[HSE] Zn3Al2S6 in R3: calculated smallest valence-to-conduction band separation at the same k-point = 3.77 eV